Calculated properties

CCSD(T)//ωB97X-D3(BJ) predicts that the protonolysis reaction BHCl$_2$(g) + H$_2$(g) → BH$_2$Cl(g) + HCl(g) has an enthalpy of reaction at 298 K of 75.3 kJ mol⁻¹.

harmonic transition-state theory on rev-vdW-DF2 predicts that CF$_2$CCHC(CF$_2$)OH* dissociating to CF$_2$CCHC(CF$_2$)O* + H* on Al/Cu-terminated θ-CuAl$_2$(101) (remark: this method missed its lab check on barriers) has a log10(k$_1$/s⁻¹), forward step, T = 200 °C of 9.0, a log10(k$_1$/s⁻¹), forward step, T = 300 °C of 9.7, a log10(k$_1$/s⁻¹), forward step, T = 400 °C of 10.2, a 300 °C reverse rate constant per site at unit coverages, log10(k/s⁻¹) of 0.9 and a log₁₀ of the surface reaction probability per collision from the gas phase at 300 °C of 0.0.